Calculated properties

Cl at the coincidence interface of Mo(110) with TiN(001), one solute atom per 0.84 nm², matched at 12:10 surface cells, rotated by 26.2°, TiN strained by -1.9% and -4.1%
functional: r²SCAN
remark: not checked against measurements; an idealized interface, with no sites tried inside the TiN; the fracture surfaces are metastable
ΔE_seg^s, bulk Mo substitutional site → TiN fracture surface (negative if segregation is favored): -5.94 eV

Cu at the Σ5 (001) twist grain boundary in bcc Mo, one solute atom per 0.99 nm²
functional: r²SCAN
remark: not checked against measurements
free surface segregation energy E_seg (bulk Mo substitutional reference, as-cleaved solute site, exothermic negative): -1.33 eV

tungsten at the coincidence-lattice interface of molybdenum (110) with the tantalum-terminated (0001) face of WC-type TaN, one solute atom per 1.05 nm², matched at 15:14 surface cells, rotated by 0.4°, TaN strained by 1.4% and -0.7%
functional: r²SCAN
remark: not checked against measurements; an idealized interface, with no sites tried inside the TaN; the host has moments that may be an artifact
ΔE_seg^s, bulk Mo substitutional site → TaN fracture surface (negative if segregation is favored): 1.63 eV